First-principles data

GGA-PBEsol gives the (001) surface of FeCrSi2 (P21) (13.5 Å film) a surface formation energy of 3.0 J/m^2.
rev-vdW-DF2 predicts that SnZnAsSb(11$\bar{2}$0) surface (#160) (4.3 Å film) (remark: doubtful: it includes the strain energy of another functional's geometry) has a surface formation energy of 0.5 J/m^2.
PET-OMAD-S (machine-learned potential) gives Zr$_{2}$HfCN$_{2}$(010) surface (#44) (4.6 Å film) a surface formation energy of 1.6 J/m^2.
r²SCAN gives the (11-20) surface of CaGeSi (R3m) (9.8 Å film) a surface formation energy of 1.0 J/m^2.
GGA-PBEsol predicts that ThSiO$_{4}$(110) surface (#141) (12.6 Å film) has a surface formation energy of 1.2 J/m^2.
DFT-LDA predicts that CuNi$_{3}$Pt$_{2}$(001) surface (#10) (18.7 Å film) has a surface formation energy of 2.0 J/m^2.
PET-OMat-S (machine-learned potential) predicts that NiMoSi(110) surface (#216) (7.8 Å film) has a surface formation energy of 1.6 J/m^2.
GGA-PBEsol predicts that Nb$_{5}$CN$_{4}$(110) surface (#87) (4.9 Å film) has a surface formation energy of 2.0 J/m^2.
GGA-PBE gives the (100) surface of TiPtSi2 (Pmn21) (3.6 Å film) a surface formation energy of 1.4 J/m^2.
GGA-PBEsol predicts that InNi$_{2}$Sb(100) surface (#31) (7.6 Å film) (remark: doubtful: it includes the strain energy of another functional's geometry) has a surface formation energy of 1.3 J/m^2.
GGA-PBEsol predicts that SnS(010) surface (#62) (8.0 Å film) has a surface formation energy of 0.4 J/m^2.
GGA-PBEsol gives SnPbSSe(11$\bar{2}$0) surface (#160) (8.5 Å film) (remark: doubtful: it includes the strain energy of another functional's geometry) a surface formation energy of 0.3 J/m^2.